Computed values

Calculations on an In atom (bonded to 5 O; 3.92 Å from the defect) at an O vacancy holding one H (charge +1; as H on metal; the missing O was bonded to 2 In, 1 Ga and 1 Zn; nearest metals In at 2.1 Å, Zn at 2.2 Å, Ga at 2.2 Å, In at 2.8 Å and Ga at 3.3 Å) in a-InGaZnO4 cooled at a rate of 3 × 10¹² K/s with r²SCAN (remark: such values missed their lab check, which had only other elements; a learned potential made the glass; includes a lasting rearrangement of the glass) yield a quadrupole coupling C_Q of ¹¹⁵In of 143 MHz and a field-gradient asymmetry η of 0.84.